Simulation summary

Formula	Symmetry	System	Functional	Remark	Result
amorphous mixed oxide of indium, gallium and zinc in the atomic proportions 1:1:4	-	O atom (bonded to 4 Zn; 3.41 Å from the defect) at an O vacancy with one H 2.1 Å away (charge -1; as H on metal; the missing O was bonded to 1 Ga and 2 Zn; the metals nearest to the vacant site are Ga at 1.5 Å, Zn at 1.6 Å, Zn at 1.9 Å, Ga at 3.3 Å and Zn at 3.4 Å)	DFT (r2SCAN)	such values missed their lab check; a learned potential made the glass; it may ionize in a larger cell; metals trap two of the electrons, and in HSE06 such forms are almost never as stable as charge +1	¹⁷O quadrupole coupling constant (C_Q) 1.50 MHz; ηQ 0.79
polar orthorhombic (Pca21) ZrO2 with Sc on 12.5% of the cation sites and Mo on 6.25% of the cation sites	-	stress-free, one quasi-random Zr26Sc4Mo2O64 cell, uniform polarization reversal with oxygen crossing the cation planes, through Pbcm	DFT (r2SCAN)	not checked against measurements	ΔEsw (switching barrier) 155.7 meV per formula unit; energy difference between the reversed and initial states at fixed dopant positions 0.9 meV per formula unit; half the switched polarization along c 73.8 μC/cm²
bare Pt(111) substrate	-	ordered monolayer of the phosphonic acid C6H6F9O3P (R-PO(OH)2 → RPO3H* + ½ H2, R = 1H,1H,2H,2H-perfluorohexyl), 3 molecules/nm², 1 per cell	r2SCAN+rVV10 on rev-vdW-DF2 geometries	this kind of calculation missed its lab check; such changes were mostly too negative	work function shift relative to the uncoated surface -0.11 eV
protolytic ligand substitution of ZrCl₄(g) with (CH₃)₃CNH₂(g) that produces Zr((CH₃)₃CNH)Cl₃(g) and releases HCl(g)	-	-	ωB97X-D3(BJ)	-	R_Zr–Cl (reacting bond in reactant 1) 2.31 Å; Mayer bond order of the first reactant's reacting zirconium–chlorine bond 1.12; Hirshfeld atomic charge on zirconium in reactant 1 0.63 e; separation between the H and N atoms of the second reactant's reacting bond 1.02 Å; Mayer's bond order for the reacting hydrogen-nitrogen bond in the second-listed reactant 0.99
zinc-blende BP	F4̄3m, cubic	substitutional calcium impurity at the boron site	hybrid DFT (HSE06)	not checked against measurements	emission linewidth at 300 K for hole capture by the -1 charge state 0.25 eV
Sc(N(CH3)2)3 adsorbed on Al/Sc-terminated Al3Sc(111) precovered with 5.4 C2H5 per nm²	-	slab area 2.03 × 10⁻¹⁴ cm² per cell	r2SCAN+rVV10//rev-vdW-DF2	the same calculation in rev-vdW-DF2 missed its lab check on clean surfaces; it binds differently on the clean surface	change in E_ads with respect to the pristine surface (positive = less strongly bound) 1.90 eV
gaseous PtCl2	-	name: platinum dichloride	G0W0@ωB97X-D3(BJ)//ωB97X-D3(BJ)	not checked against measurements	binding energy of occupied level 13, counted from the highest, with levels of like energy grouped 25.2 eV; binding energy of occupied level 14, counted from the highest, with levels of like energy grouped 25.9 eV
Al(CH₃)₃ adsorbed on Rh(211) precovered with 1.7 hfac per nm²	-	1.78 nm² cell, hfac: hexafluoroacetylacetonate	optB88-vdW//rev-vdW-DF2	the same calculation in rev-vdW-DF2 missed its lab check on clean surfaces; the layer rearranges into a higher form than its reference, and a lower one may exist; an adsorbed state may be short-lived; it may split as it lands; the layer has a lower arrangement that the search missed; the search may have missed a lower arrangement of the layer	binding energy to the surface (negative if bound) -2.12 eV
ZnO (space group P63mc) doped with 1.2×10²¹ cm⁻³ Bi (2.78% of the Zn sublattice)	-	neutral dopants arranged periodically, fixed undoped r2SCAN cell, without spin-orbit interaction	TASK on r2SCAN geometries	not checked against measurements	⟨E⟩ of the Bi p level in the conduction band w.r.t. the valence band top 4.52 eV; bottom of the Bi p level in the conduction band (above the valence band edge) 4.07 eV; upper edge of the Bi p states within the conduction band, referred to the VBM 5.29 eV; filling of the conduction-band Bi p level 0.0 %; share on Bi of the Bi p level in the conduction band 33 %
Si(110), with one H on each top Si atom	-	etch step H2O2(g) → H2O (near the surface, with no covalent bond to it) + O (on the site's own Si and its neighbour Si), with the surface's Si-Si (the named bond) parted (the first reaction of H2O2 near the Si-Si chain bond of (*Si)(*SiH)2SiF), 1.25 nm² cell	r2SCAN+rVV10	not checked against measurements	energy change on adsorption of the intact reactant (negative if bound) -0.31 eV; product energy relative to the separated reactants -5.13 eV
dissociation of adsorbed BH₂OC(CH₃)(CHC(CH₃)(O)) into adsorbed BHOC(CH₃)(CHC(CH₃)(O)) and an adsorbed H atom on the (0001) surface of Co	-	-	r2SCAN+rVV10//rev-vdW-DF2	the same calculation in rev-vdW-DF2 missed its lab check; a lower, chelated state may have been missed	reaction barrier measured from the adsorbed reactant 0.44 eV
bare, unpassivated (101̄0) AlN	-	Cl atom (in Cl3Ti; bonded to Ti, and to Al of the surface; Cl-Ti 2.55 Å, Cl-surface Al 2.26 Å) of the adsorbed product of the step TiCl4 → TiCl3* + Cl*, surface coverage 1.08 nm⁻²	r2SCAN ΔSCF on r2SCAN+rVV10 geometries	its lab check passed, but had no case like this; the product may have lower forms	Cl 2p3/2 BE (vs. E_vac of the adsorbate-free surface, one-point calibration to experiment) 204.13 eV
tetragonal (P42/nmc) ZrO₂ co-doped with 3.12 at.% La and 3.12 at.% V (cation basis)	-	zero pressure, one Zr₃₀LaVO₆₄ SQS	r2SCAN+rVV10	-	cell volume normalised by the number of cation sites 33.94 Å³
ordered Hf₀.₅Zr₀.₅O₂	Pc, monoclinic	complex of a substitutional strontium impurity at the hafnium site and a missing oxygen atom, polar orthorhombic phase, Hf and Zr in alternate (001) planes, charge -1, spin 1/2, on the O site with 2 Hf and 1 Zr at a mean 2.11 Å, about C1 symmetry, nucleus: O with 2 Hf at 2.03 to 2.23 Å and 1 Zr at 2.15 Å, 4.03 Å from the atom with the most spin	hybrid DFT (HSE06)	-	isotropic ¹⁷O HFCC -7.58 MHz; axial component of the ¹⁷O hyperfine tensor, (A∥ − A_iso)/2 -1.93 MHz; nuclear quadrupole coupling constant of ¹⁷O 1.63 MHz; quadrupolar asymmetry parameter ηQ 0.53; atomic spin population (Voronoi partitioning) 0.035 electrons; s-orbital spin population in the atom's PAW sphere 0.001 electrons
amorphous Ga-Zn oxide (Ga:Zn = 2:1)	-	Ga atom (neighbours O at 1.82, 1.86 and 1.91 Å; H at 1.61 Å; nearest metal Ga at 3.06 Å; 1.61 Å from the defect) at an O vacancy with one H 3.6 Å away (charge -1; as H on metal; the missing O was bonded to 2 Ga and 1 Zn; the metals nearest to the vacant site are Ga at 1.5 Å, Ga at 1.6 Å, Zn at 2.1 Å, Ga at 3.2 Å and Ga at 3.2 Å)	DFT (r2SCAN)	not checked against measurements; a learned potential made the glass; metals trap two of the electrons; includes a lasting rearrangement of the glass; without the cell's charged background, about 0.2 eV higher per unit of positive charge; with the core hole its sign may differ	initial-state Ga 1s core-level binding energy shift relative to the Ga average in the defect-free film 0.36 eV; initial-state Ga 1s core-level binding energy shift relative to the same atom in the defect-free structure 0.24 eV
amorphous mixed oxide of indium, gallium and zinc in the atomic proportions 1:1:2	-	O atom (neighbours Zn at 1.88 Å (which has 3 O), Zn at 1.88 Å (3 O), Zn at 1.99 Å (3 O), In at 2.28 Å (5 O); 2.93 Å from the defect) at an O vacancy holding one H (charge +1; as H on metal; the missing O was bonded to 1 Ga and 2 Zn; nearest metals Ga at 1.9 Å, Zn at 1.9 Å, Zn at 2.5 Å, Ga at 3.3 Å and Zn at 3.4 Å)	LAK ΔSCF on r2SCAN geometries	not checked against measurements; a learned potential made the glass; without the cell's charged background, about 0.2 eV higher per unit of positive charge	O 1s XPS binding energy shift vs. the mean over O atoms in the defect-free film 0.71 eV
β-Ga₂O₃	C2/m, monoclinic	complex of a substitutional calcium impurity at the gallium site and a substitutional chlorine impurity at the oxygen site, most favourable atomic arrangement for each defect charge	hybrid DFT (HSE06)	the supercell may bias an open shell's anisotropy; not checked against measurements	hydrostatic strain-induced shift in formation energy for charge state q = +1 at ΔV/V = -1.5%, with EF at the valence band maximum 396 meV; hydrostatic strain-induced shift in formation energy for charge state q = +1 at ΔV/V = +1.5%, with EF at the valence band maximum -390 meV; change in defect formation energy at -2% biaxial strain in the (001) plane for charge state +1, with the Fermi level at the VBM 624 meV; change in defect formation energy at +2% biaxial strain in the (001) plane for charge state +1, with the Fermi level at the VBM -534 meV; formation energy change ΔE_form at the VBM for defect charge +1 (uniaxial stress ∥ [100], -1% strain) 62 meV; formation energy change ΔE_form at the VBM for defect charge +1 (uniaxial stress ∥ [100], +1% strain) -61 meV
aqueous-phase [Ag(C₃H₃N₂)₂]−	-	linear, singlet, ligand bound by 2 ring N; ligand, in any protonation state: imidazole	B3LYP-D4/C-PCM with no outer waters	-	Ag–N(ring) bond length 2.078 Å
wurtzite GaN	-	complex of a substitutional cadmium impurity at the gallium site and a substitutional zinc impurity at the gallium site, charge 0, spin 1, about C1 symmetry, nucleus: N with 3 Ga at 1.94 to 1.95 Å and 1 Cd at 2.23 Å, 3.57 Å from the atom with the most spin	r2SCAN on HSE06 geometries	in a test radical the isotropic part was over 25% off the all-electron value	a_iso(¹⁴N) 9.00 MHz; ¹⁴N dipolar HFCC A_dip (A∥ = A_iso + 2A_dip) 6.53 MHz
TiF₃ adsorbed on the Si/Ti termination of Ti₅Si₃(0001)	-	-	detailed balance with unit sticking on rev-vdW-DF2	this method missed its lab check on binding energies; the program warned about an electronic state	log10 k_des(200 °C) in s⁻¹ -19.1; log10 k_des(300 °C) in s⁻¹ -12.7; log10 k_des(400 °C) in s⁻¹ -8.2
the aqueous cleavage of the Si-O bond of Si(OH)3-OC2H5 (a cluster model of deposited SiO2) by HF	-	3 further explicit waters, etchant at 1 mol/L, associative path	ωB97M-V/C-PCM//B3LYP-D4	this method missed its lab check	maximum Gibbs energy rise from the reactants or any minimum to a later transition state at 25 °C 71.4 kJ/mol; lg(k/s⁻¹) per bond from Eyring theory at 25 °C and c(etchant) = 1 mol/L 0.3
product complex of the gas-phase abstraction Ni(tmeda)Cl2 + NH2 → Ni(CH3N(CH2)CH2CH2N(CH3)CH3)Cl2 + NH3	-	doublet; tmeda: tetramethylethylenediamine	ωB97X-D3(BJ)	spin-contaminated	C-H bond length (bond that breaks during the reaction) 3.22 Å; C–H Mayer BO (bond cleaved in the reaction) 0.00; N–H separation for the bond created by the reaction 1.01 Å; N-H Mayer bond order (bond formed by the reaction) 0.96
CH₃CH₂I* decomposition to CH₂CH₂I* + H* over Mo(110) in the presence of coadsorbed ethylcyclopentadienyl (EtCp) at 2.3 nm⁻²	-	slab area 1.75 × 10⁻¹⁴ cm² per cell	harmonic transition-state theory on rev-vdW-DF2	this method missed its lab check on clean surfaces' barriers; the path may rise further; any barrier to entering the layer is left out; only an estimate, as no saddle converged; may be too fast, as any rise to the separated fragments isn't counted; a reactant or product has no intact minimum; further bonds break past the saddle	base-10 logarithm of the reaction probability per incident gas molecule at 300 °C, if not blocked by the layer -0.3
Ni₂Si	Pnma, orthorhombic	interstitial chromium atom	RPBE on r2SCAN geometries	not checked against measurements; it pushes an atom of Ni off its site	solution energy of Cr relative to bulk Cr 3.41 eV
adsorbate-free Al(111)	-	F atom (bonded to Al of the surface) of reacted ClF3 (split into Cl (on Al) and 3 × F (on Al)), surface coverage 0.91 nm⁻²	PBEsol ΔSCF on r2SCAN+rVV10 geometries	its lab check passed, but had no case like this; other products may be lower	F 1s BE (vs. EF, one-point calibration to experiment) 684.78 eV
single S atom inserted into amorphous TiSi	-	single cell, lowest-energy configuration, local environment Ti (2.39, 2.41, 2.45, 2.46, 2.46, 2.48 Å), no ZPE	DFT (r2SCAN)	not checked against measurements; a site's energy may be too low, if the glass itself settled; a most stable site has a host atom moved to another place, and a lower one may have been missed; a learned potential made the glass	energy of solution per solute atom at the most favorable site with respect to gas-phase triplet S₂ -2.23 eV
hydroxylated (001) surface of monoclinic HfO₂ with 7.6 bridging OH groups per nm²	-	surface Hf atom (bonded to 6 O, and to O of the adsorbate; 1.1 Å below the adsorbate-free surface's top heavy atom) beside the adsorbed product of the step O-H* + Ti(OiPr)4 → O-Ti(OiPr)3* + iPrOH, surface coverage 0.95 nm⁻²	r2SCAN+rVV10	the product may have lower forms	smallest bonded Hf–O distance 2.01 Å; d_max(Hf–O) 2.32 Å; Hf–O(ads) bond length 2.24 Å
α-AlF₃(112̄0) surface	-	ligand transfer F* + HI → I* + HF, which hands I to a top Al atom (originally bonded to 5 F), periodic surface cell, 1.39 nm² in area	r2SCAN+rVV10	this method missed its lab check on barriers	Ea from the adsorbed state 0.45 eV; energy of the TS referenced to the separated reactants -0.17 eV; reverse reaction barrier with the products still adsorbed 0.57 eV
Mo₂C	Pbcn, orthorhombic	substitutional bismuth impurity at the molybdenum site	RPBE on r2SCAN geometries	not checked against measurements	solution energy of Bi relative to bulk Bi and bulk Mo 5.28 eV
Ru₂Al₃	I4/mmm, tetragonal	substitutional tin impurity at the ruthenium site	PBEsol on r2SCAN geometries	not checked against measurements	solution energy of Sn relative to bulk Sn and bulk Ru 2.55 eV
amorphous In-Ga-Zn oxide (In:Ga:Zn = 3:2:1)	-	O atom (bonded to 1 In and 2 Ga; 3.54 Å from the defect) at interstitial H (charge -1; as a hydroxyl; nearest metals Ga at 2.3 Å, Zn at 2.6 Å, In at 2.7 Å, Ga at 2.7 Å and Ga at 3.0 Å)	LAK on r2SCAN geometries	such values missed their lab check; a learned potential made the glass; it may ionize in a larger cell; metals trap two of the electrons, and in HSE06 such forms are almost never as stable as charge +1	¹⁷O quadrupole coupling constant (C_Q) 4.91 MHz
alpha-quartz GeO₂	-	complex of a substitutional aluminum impurity at the germanium site and a substitutional fluorine impurity at the oxygen site, charge -1, spin 1/2, about C1 symmetry, nucleus: O with 2 Ge at 1.73 to 1.79 Å, 1.79 Å from the atom with the most spin, the lower in isotropic coupling's size of 2 such	r2SCAN on HSE06 geometries	this charge is never the stable one; in a test radical the isotropic part was over 25% off the all-electron value	isotropic ¹⁷O HFCC -63.1 MHz; axial component of the ¹⁷O hyperfine tensor, (A∥ − A_iso)/2 -14.9 MHz